Computed values

gaseous Pb(OH)4, name: tetrahydroxolead | r²SCAN-D4//ωB97X-D3(BJ) (remark: not checked against measurements) | vertical ionization energy: 10.43 eV | adiabatic ionization energy: 10.15 eV | vertical electron affinity: 1.38 eV | adiabatic electron affinity: 2.40 eV | anion vertical detachment energy: 3.23 eV